A Zr atom (in C7H12NOZr; bonded to O, N and 5 C, and to 2 O of the surface) of the adsorbed product of the step O-Zr(C5H5)(NMe2)2* + H2O → O-Zr(C5H5)(NMe2)(OH)* + HNMe2 (earlier: ZrCp(NMe2)3 binds at O-H and loses NMe2 as HNMe2) on a-InGaZnO4 functionalized with OH at 6.9 groups/nm² (adsorbed at an areal density of 0.86/nm²) was studied in PBEsol ΔSCF on r2SCAN+rVV10 geometries (remark: not checked against measurements; one small patch, and a learned potential made the glass; the surface is metastable, as it has a lower form; the product may have lower forms; less sure for a transition metal in a compound), where its Zr 3d5/2 chemical shift relative to Zr bonded to 3 N and 5 C in gaseous cyclopentadienyltris(dimethylamido)zirconium equals 0.47 eV.
Within DFT-PBEsol, substitutional Mo on Ni sites at the (011) twin boundary of MnP-type NiSi (0.66 nm² per solute atom) (remark: not checked against measurements) is found to have a lowest segregation energy, referenced to a substitutional site in bulk NiSi (negative values favour segregation) of -0.16 eV.